Calculated properties

Formula	Symmetry	Method	Formation enthalpy [eV per atom]	experiment
Ag2In2GeSe6	Cc	LAK	-0.5	-
chalcopyrite ZnSiP2	I-42d	SCAN	-0.4	formation enthalpy = -123.9 kJ/mol